Calculated properties

Compound, Functional, Remark, Hopping rate per path in the easiest direction at 25 °C [s⁻¹], Hopping rate per path in the easiest direction at 100 °C [s⁻¹], Hopping rate per path in the easiest direction at 250 °C [s⁻¹], Hopping rate per path in the easiest direction at 400 °C [s⁻¹]
a single Au adatom on W(211), transition-state theory on RPBE with PBEsol's prefactor, the same calculation in r2SCAN+rVV10 missed its lab check on barriers, 3.4e+07, 2.5e+08, 2.4e+09, 8.3e+09